At the PBEsol level, the Pd-Ag compound Pd4Ag3 in I4/mmm (fixed Au4Ag3 cell) shows a lowest optical phonon frequency at Γ (imaginary shown as negative) of 42.82 cm-1.
According to PBEsol, CrB-type ScSi in Cmcm has an electron-phonon resistivity at 300 K of 17 uOhm cm. Experiment gives it a resistivity of 30 μΩ cm (293 K).
According to HSE06, Ni2B in I4/mcm has a lowest optical phonon frequency at Γ (imaginary shown as negative) of 136.6 cm-1.
According to optB88-vdW, the Al-La compound AlLa2 in C2/c has a mean density of states in a window of roughly ±0.2 eV centred on EF of 1.123 states/eV per atom.
According to PBEsol, Sr2PtPd3 in R-3m (-1.6% biaxial strain in the (10-10) plane) has a calculated Eg of 0.0 eV.
According to HSEsol, CaLaPdZn2 in Imm2 (+2.4% biaxial strain in the (100) plane) has a volume per atom of 23 Å3/atom.
According to rVV10, hafnium triselenide in P2_1/m (under uniaxial strain of +1.5% in the [010] direction) has an elastic strain energy of 1.882 meV/atom and a σ (uniaxial, tension positive) of 1.653 GPa.
According to r2SCAN, GeSi5 in I-4m2 (under uniaxial strain of -1% in the [110] direction) has an average strain perpendicular to the loading direction of 0.271 %.
At the r2SCAN level, AlAgGeO4 in I-4 (remark: doubtful) shows a mean κ_lat (T = 300 K) of 2.824 W/m-K.
At the HSE03 level, Ga2BiSbSe8 in Cmmm shows a calculated Eg of 0.0 eV.
According to r2SCAN, ordered BeSe0.4Te0.6 in I-4m2 has an average electron effective mass of 0.41 m0.
According to r2SCAN, Hf2V3Ni in R-3m (on the lattice of Ta2V3Ni) has a mean nearest-neighbor separation of 2.601 Å and a mean bond length between the Hf site and its 16 nearest neighbours of 2.939 Å.